Simulation summary

| Formula | Symmetry | System | Theory | me* [m_e] | measured |
|---|---|---|---|---|---|
| ZrPtGe | F-43m | - | LDA | 1.10 | - |
| anatase TiO2 | I41/amd | - | PBE | 0.61 | electron mass = 1 m_e (anatase, smallest effective mass, slightly oxygen-deficient) |
| wurtzite BP | P63mc | at 2 GPa | r²SCAN | 0.34 | BP (zincblende, F-43m) at ambient pressure: electron mass = 0.67 m_e (300 K) |
| cubic Rb2Se | - | (001) plane strained biaxially by -1.5% | PBEsol | 0.31 | - |